{"compound": "F-substituted a-HfO₂ (initially bare, 7.5 O nm⁻² replaced, 2 F for each)", "system": "1.20 nm² cell", "method": "r2SCAN+rVV10", "remark": "a rebuilt layer, which a real surface needn't reach; from a provisional projection; one patch of a glass that a learned potential made; the slab may be too thin", "mean ICOHP of the intact back bonds to O before the modification (surface Hf bonded to 1 F of the added atoms) [eV]": -4.48, "mean ICOHP of the intact back bonds to O after the modification (surface Hf bonded to 1 F of the added atoms) [eV]": -4.84}
{"compound": "initially bare rutile TiO2(110), after replacing 0.9 O per nm² by 2 Cl each", "system": "1.15 nm² cell", "method": "r2SCAN+rVV10", "remark": "a rebuilt layer, which a real surface needn't reach; from a provisional projection; sensitive to the slab's thickness", "mean ICOHP of the intact back bonds to O before the modification (surface Ti bonded to 1 Cl of the added atoms) [eV]": -3.94, "mean ICOHP of the intact back bonds to O after the modification (surface Ti bonded to 1 Cl of the added atoms) [eV]": -4.34}
{"compound": "amorphous InGaZnO₄ with 0.9 S-for-O substitutions per nm² on its originally clean surface", "system": "1.16 nm² cell", "method": "r2SCAN+rVV10", "remark": "from a provisional projection; one patch of a glass that a learned potential made", "mean ICOHP of the intact back bonds to O before the modification (surface Zn bonded to 1 S of the added atoms) [eV]": -1.80, "mean ICOHP of the intact back bonds to O after the modification (surface Zn bonded to 1 S of the added atoms) [eV]": -1.77}
{"compound": "HF-adsorbed α-quartz SiO₂(0001) (0.7 molecules/nm², initially bare with Si–O–Si termination)", "system": "1.44 nm² cell", "method": "r2SCAN+rVV10", "remark": "a rebuilt layer, which a real surface needn't reach; from a provisional projection", "mean ICOHP of the intact back bonds to O before the modification (surface Si bonded to 1 F of the added atoms) [eV]": -9.12, "mean ICOHP of the intact back bonds to O after the modification (surface Si bonded to 1 F of the added atoms) [eV]": -9.06}
{"compound": "rearranged form of bare β-Ga2O3(010), after replacing 0.7 O per nm² by S", "system": "1.37 nm² cell", "method": "r2SCAN+rVV10", "remark": "from a provisional projection", "mean ICOHP of the intact back bonds to O before the modification (surface Ga bonded to 1 S of the added atoms) [eV]": -4.53, "mean ICOHP of the intact back bonds to O after the modification (surface Ga bonded to 1 S of the added atoms) [eV]": -4.53}
{"compound": "fluorinated (110) surface of rutile SnO₂ bearing 4.7 terminal and 4.7 bridging F atoms per nm², following uptake of 6.2 HF molecules per nm²", "system": "1.29 nm² cell", "method": "r2SCAN+rVV10", "remark": "a rebuilt layer, which a real surface needn't reach; from a provisional projection; sensitive to the slab's thickness", "mean ICOHP of the intact back bonds to O before the modification (surface Sn bonded to 1 F of the added atoms) [eV]": -4.37, "mean ICOHP of the intact back bonds to O after the modification (surface Sn bonded to 1 F of the added atoms) [eV]": -4.67}
{"compound": "pristine monoclinic ZrO₂(1̄11) slab after swapping 1.5 O atoms per nm² for 2 F atoms each", "system": "1.33 nm² cell", "method": "r2SCAN+rVV10", "remark": "from a provisional projection", "mean ICOHP of the intact back bonds to O before the modification (surface Zr bonded to 1 F of the added atoms) [eV]": -3.96, "mean ICOHP of the intact back bonds to O after the modification (surface Zr bonded to 1 F of the added atoms) [eV]": -4.05}